Calculated properties

1. Hf2Ta2NbC5 (space group I4/mmm), (001) surface, 11.2 Å film: HSE06 (remark: doubtful) work function φ 3.39 eV
2. HfPd2Ag (space group P4/mmm), (110) face, 7.2 Å film: LDA work function φ 4.55 eV
3. ZrWO4 (space group I41/amd), (110) face, 3.5 Å film: r2SCAN work function φ 3.37 eV
4. Ca2Cu3Ga (space group P63/mmc), (10-10) face, 9.2 Å film: HSE06 work function φ 2.42 eV
5. SrMgTiPt2 (space group I-4m2), (100) surface, 4.3 Å film: PBEsol work function φ 3.10 eV
6. Sc4CP2 (space group Pbam), (100) face, 12.9 Å film: HSEsol work function φ 3.71 eV
7. Ti2Ru3Ni2Al3 (space group P4mm), (110) face, 8.5 Å film: HSE06 work function φ 4.67 eV
8. Y3As2Bi (space group P-3m1), (10-10) face, 3.6 Å film: WC (remark: doubtful) work function φ 3.91 eV
9. Ag2WSe4, Ta substituting for W in a sheet, 1 in 4: r2SCAN+rVV10 work function φ 5.73 eV
10. V4Fe5Ga (space group P4/mmm), (110) face, 4.0 Å film: r2SCAN (remark: doubtful) work function φ 4.48 eV
11. LaCoAs2 (space group P4/nmm), (100) surface, 11.7 Å film: r2SCAN (remark: doubtful) work function φ 3.60 eV
12. V5Ge (space group Cmmm), (100) face, 10.3 Å film: HISS work function φ 4.93 eV